First-principles data

Crystal; Space group; Case; Theory; Result
wurtzite InN; -; Sr_In; r2SCAN meta-GGA; "d_min(Sr–N), q = 0 2.41 Å; displacement of Sr from the lattice site in charge state 0 0.16 Å; d_min(Sr–N), q = -1 2.40 Å; displacement of Sr from the lattice site in charge state -1 0.01 Å"
Si2CN4; Aea2; Sr on Si's site; DD-RSH-CAM; "d_min(Sr–N), q = -1 2.37 Å; displacement of Sr from the lattice site in charge state -1 1.25 Å; d_min(Sr–N), q = -2 2.37 Å; displacement of Sr from the lattice site in charge state -2 1.05 Å"